| formula | space group | case | functional | remark | top zone-centre optical mode [cm^-1] |
|---|---|---|---|---|---|
| CaIn2O4 | Fd-3m | -2.4% biaxial strain in the (001) plane | SevenNet-0 (machine-learned potential) | without LO-TO splitting | 561 |